{"formula": "CaPbGa2O5 (calcium lead gallium oxide)", "sg": "Cm, No. 8", "xc": "PBEsol", "mean distance from Ca to its 7 nearest neighbours [Å]": 2.480, "mean distance from Pb to its 7 nearest neighbours [Å]": 2.564}